First-principles data

When tetragonal Sr₂MnWO₆ (I4/m, no. 87) is calculated with EV93 (remark: not the ground state), the magnetization M is 0.50 μB per atom.
We ran OFR2 on ordered Hf$_{0.25}$Zr$_{0.75}$Au$_2$ (Immm) and found that its volume is 18.3 A^3/atom.
We ran DFT-PBEsol on MgNiIn (I4mm) and found that its Debye temperature Θ$_D$ from the average sound velocity is 297.9 K.
We ran DFT-r2SCAN on Li$_4$CdN$_2$ (R$\bar{3}$m) and found that its m$_h$* (harmonic average over directions) is 1.211 m_e.